First-principles data

[B3LYP-D4/C-PCM with 12 explicit outer waters] [SbF(OH)5]⁻(aq), octahedral coordination, spin singlet: mean bond length ⟨Sb–F⟩ = 1.991 angstrom, average antimony–hydroxide bond distance = 2.008 angstrom, number of H-bonds donated to outer-shell waters = 4, nHB accepted from outer-shell waters = 7